First-principles data

tetragonal Pd12In3Sn in #123, Cd-for-In substitution (site 1 of 2), substituted fraction x = 1/6 | DFT (PBEsol) | average DOS within approximately ±0.4 eV of the Fermi level: 0.747 states/eV per atom
tetragonal PtAgCu6 in #123 | r²SCAN-L | average DOS within approximately ±0.4 eV of the Fermi level: 0.276 states/eV per atom
Pt4Ni4Ge5Si3 in Cm | DFT (PBEsol) | average DOS within approximately ±0.4 eV of the Fermi level: 0.316 states/eV per atom
Ta3PbS6 in P63/mcm, neutral Pb-on-S antisite, 40-atom cell | SOGGA | average DOS within approximately ±0.4 eV of the Fermi level: 0.330 states/eV per atom
monoclinic PtTa2S4Se2 in #12 | HSE06+D3(BJ) | average DOS within approximately ±0.4 eV of the Fermi level: 0.107 states/eV per atom
tetragonal ordered Hf0.8Ti0.2C in #87, Sc-for-Ti substitution, substituted fraction x = 1/4 | hybrid DFT (HSE06) | average DOS within approximately ±0.4 eV of the Fermi level: 0.120 states/eV per atom
Ca2MgAu4Ga3 in P-4m2, neutral Au-on-Ga antisite (4-fold site), 30-atom cell | DFT (r2SCAN) | average DOS within approximately ±0.4 eV of the Fermi level: 0.410 states/eV per atom
MoSi2-type Au2Al, Cr-for-Al substitution, substituted fraction x = 1/9 | MGGAC | average DOS within approximately ±0.4 eV of the Fermi level: 0.267 states/eV per atom | spin polarization near the Fermi level: 11.03 % | net magnetic moment of the simulation cell (spin only): 3.577 Bohr magnetons | largest atomic spin magnetic moment: 3.726 Bohr magnetons
Ba2Pd4AuSn3 in P-4m2, Si substituting for Sn (5-fold site), 16.7% Si | DFT (PBEsol) | average DOS within approximately ±0.4 eV of the Fermi level: 0.525 states/eV per atom
MAX-phase Ti2GaC, B-for-C substitution, substituted fraction x = 1/8 | vdW-DF3-opt1 | average DOS within approximately ±0.4 eV of the Fermi level: 0.422 states/eV per atom
tetragonal CoPtNi2Al2 in #99, Zn-for-Co substitution, substituted fraction x = 1/4 | hybrid DFT (HSE06) | average DOS within approximately ±0.4 eV of the Fermi level: 0.326 states/eV per atom | spin polarization near the Fermi level: -4.96 % | net magnetic moment of the simulation cell (spin only): 5.912 Bohr magnetons | largest atomic spin magnetic moment: 1.943 Bohr magnetons
rhombohedral Pb2ZrNbO6 in #160, Bi-for-Pb substitution (site 1 of 2), substituted fraction x = 1/8 | HSE12s (remark: doubtful: a missing or small moment may come from starting with too little spin, or none) | average DOS within approximately ±0.4 eV of the Fermi level: 0.129 states/eV per atom
B19 TiPd in #51, Cu-for-Pd substitution, substituted fraction x = 1/16 | DFT (r2SCAN) | average DOS within approximately ±0.4 eV of the Fermi level: 1.066 states/eV per atom
rhombohedral Nb2Ti3C5 in #166, neutral C vacancy (site 3 of 3), 40-atom supercell | DFT (r2SCAN) | average DOS within approximately ±0.4 eV of the Fermi level: 0.288 states/eV per atom
tetragonal La10Sn4O3 in #139, Al-for-Sn substitution (9-fold site), substituted fraction x = 1/8 | r²SCAN+SOC | average DOS within approximately ±0.4 eV of the Fermi level: 0.840 states/eV per atom
tetragonal La2TaIr3Si4 in #115 | DFT (r2SCAN) | average DOS within approximately ±0.4 eV of the Fermi level: 0.546 states/eV per atom
Ca2Au8Sn in P-1, neutral Ca vacancy, 33-atom cell | hybrid DFT (HSE06) | average DOS within approximately ±0.4 eV of the Fermi level: 0.275 states/eV per atom
cubic Y4FeGa12 in #229, neutral Y vacancy, 34-atom supercell | DFT (r2SCAN) (remark: doubtful) | average DOS within approximately ±0.4 eV of the Fermi level: 0.348 states/eV per atom | net magnetic moment of the simulation cell (spin only): 4.173 Bohr magnetons
orthorhombic MoP2 in #36 | optB86b-vdW | average DOS within approximately ±0.4 eV of the Fermi level: 0.186 states/eV per atom
β-Mn-type Mo3Al2C, Mn-for-Mo substitution, substituted fraction x = 1/12 | DFT-LDA | average DOS within approximately ±0.4 eV of the Fermi level: 0.644 states/eV per atom | spin polarization near the Fermi level: 1.05 % | net magnetic moment of the simulation cell (spin only): 2.379 Bohr magnetons | largest atomic spin magnetic moment: 2.008 Bohr magnetons
orthorhombic Ni3CuAl4 in #47 | DFT-LDA | average DOS within approximately ±0.4 eV of the Fermi level: 0.336 states/eV per atom
Ti4InN2S in P-6m2 | r²SCAN+D3(BJ)-ATM | average DOS within approximately ±0.4 eV of the Fermi level: 0.479 states/eV per atom
Li3Ag2O4 in C2/m | BEEF-vdW | average DOS within approximately ±0.4 eV of the Fermi level: 0.451 states/eV per atom
CsCl-type RuSi in Pm-3m, Zn substituting for Ru, 1 in 16 | BEEF-vdW | average DOS within approximately ±0.4 eV of the Fermi level: 0.229 states/eV per atom